Li2AlPt3Pd6 (space group C2/m, no. 12) / HISS / calculated energy band gap: 0.0 eV
CaHfS3 (space group Pnma), (100) surface, 13.9 Å film / HSE06 / mean nearest-neighbor separation: 2.517 Å / separation of the film's two opposite outermost atomic planes: 12.85 Å / shortest nearest-neighbor distance: 2.346 Å
AgCuHgGeSe4 (space group I-4), Cd substituting for Hg, 1 in 4 / PBEsol / substitution energy: -0.7 eV
W2SeTe3 (space group Pmc2_1, no. 26), freestanding sheet, thickness 1 layer / PET-MAD-S 1.6 (machine-learned potential) (remark: doubtful: it includes the strain energy of another functional's geometry) / enthalpy of formation: -0.2 eV per atom
(100) Hg3SeTe2 surface (space group I-4m2, no. 119), 6.8 Å slab / PBEsol+D3 (remark: doubtful: it includes the strain energy of another functional's geometry) / surface formation energy: 0.3 J/m^2
epsilon-Ti2N / r2SCAN / DOS near EF (about ±0.4 eV): 0.469 states/eV per atom
(100) YFeF6 surface (space group C2/m, no. 12), 13.1 Å slab / SCAN+rVV10 / total magnetic moment per atom: 0.6 μ_B/atom
Ta2Nb2As7P (space group P1, no. 1) / r2SCAN / bulk modulus B: 143 GPa
Hf2RhZn (space group P4/mmm), (110) surface, 9.3 Å film / PBEsol / surface formation energy: 1.9 J/m^2
(110) NbRuCu surface (space group I4mm, no. 107), 6.8 Å slab / BEEF-vdW (remark: doubtful: it includes the strain energy of another functional's geometry) / surface formation energy: 2.0 J/m^2
AuGaS2 (space group R-3m), (11-20) surface, 3.6 Å film / HSE06 / calculated energy band gap: 3.4 eV
HfTa2NbC4 (space group R3m, no. 160) / r2SCAN / atomic volume: 11 Å3/atom